dirubidium molybdate (Rb2MoO4) [Pnma], (013) face | PBEsol | surface energy per unit area: 0.21 J m-2
Ta3Au2C2H2 [R-3m] | r²SCAN | magnetic moment per atom: 0.00 μB/atom